Simulation summary

Crystal & Symmetry & System & Functional & Remark & Result \\
\hline
Al2 As1 P1 & P-4m2 & Ti_Al (next to 4 P), 1 out of 16 & PW91 & - & net spin moment of the cell 1 μB; largest spin moment on one atom 0.660 μB \\
rutile-type silicon dioxide & - & N_O, doped with 6.25% nitrogen & LDA & - & net spin moment of the cell 1 μB; largest spin moment on one atom 0.709 μB \\
Ge5 N8 Sn1 & R-3m & C_N (next to 4 Ge), 1 out of 16 & r2SCAN & - & net spin moment of the cell 1 μB; largest spin moment on one atom 0.330 μB \\
In1 N4 Sc3 & Pmmm & Cd_In, 1 out of 4 & MS2 & doubtful & net spin moment of the cell 0.405 μB; largest spin moment on one atom 0.067 μB \\
Zn2SiGeAs4 & I-4 & Fe substituting for Ge, 1 in 4 & PBEsol & - & net spin moment of the cell 3.925 μB; largest spin moment on one atom 3.033 μB \\
BaSrTi2O6 & I4mm & Fe substituting for Ti, 1 in 6 & PBE & doubtful: the moment doesn't fit the electron count, so bands are partly filled on this k-mesh & net spin moment of the cell 3.874 μB; largest spin moment on one atom 3.146 μB \\
Cd1 Li1 O4 P1 & C2 & Tl_Cd, doped at 1 in 5, biaxially strained by +1.6% in the (110) plane & PBE & - & net spin moment of the cell 1 μB; largest spin moment on one atom 0.294 μB \\
GeTi3O8 & C222 & N substituting for O (site 1 of 3), 12.5% N & LDA & - & net spin moment of the cell 0.999 μB; largest spin moment on one atom 0.231 μB \\
H1 O2 Sc1 & Cmc2_1 & N_O (3-fold site), doped with 12.5% nitrogen & LDA & - & net spin moment of the cell 1 μB; largest spin moment on one atom 0.725 μB \\
CsMgF3 & Pm-3m & In substituting for Mg, 25% In & PBEsol & - & net spin moment of the cell 0.969 μB; largest spin moment on one atom 0.317 μB \\
Ga2 In2 S1 Se3 & P3m1 & Ge_Ga (site 2 of 2), 1 out of 8 & PBE+D3(BJ) & doubtful: the moment doesn't fit the electron count, so bands are partly filled on this k-mesh & net spin moment of the cell 0.735 μB; largest spin moment on one atom 0.095 μB \\
manganese silicon nitride (MnSiN2) & Pna2_1 & Sb_Si, 1 out of 8 & r2SCAN & - & net spin moment of the cell 1 μB; largest spin moment on one atom 3.913 μB \\
Hf1 O6 Pb2 Ti1 & Pmm2 & neutral Ti_Pb, 30-atom simulation cell & PBE & - & net spin moment of the cell 2 μB; largest spin moment on one atom 1.328 μB \\
Br1 Ge3 I5 & P3m1 & In_Ge (site 2 of 3), doped with 16.7% indium & HSEsol & doubtful & net spin moment of the cell 0.957 μB \\
KLuF4 & R-3m & neutral K-on-Lu antisite, 24-atom cell & PBEsol & - & net spin moment of the cell 2 μB; largest spin moment on one atom 0.291 μB \\
α-beryllium dichloride & Ibam & Te_Cl, doped with 25% tellurium & MS2 & - & net spin moment of the cell 1 μB; largest spin moment on one atom 0.387 μB \\